Calculated properties

Ti₂TaNi₂Al₅ (space group #127), neutral Ta antisite on the Ni site (TaNi), 40-atom cell, from the pure elements / PBEsol / formation energy 2.72 eV
GdMnGe₂O₇ (space group #67), neutral Gd antisite on the Mn site (GdMn), 44-atom cell, from the pure elements / HSE06 (remark: doubtful: it includes the strain energy of another functional's geometry) / formation energy -2.99 eV
SrMgZn2Ge2 (space group P-3m1), (11-20) surface, 10.7 Å film / GAM / work function 3.44 eV
Sc3Te4 (space group P-1), I substituting for Te (4-fold site), 1 in 20 / PBEsol / substitution energy -0.03 eV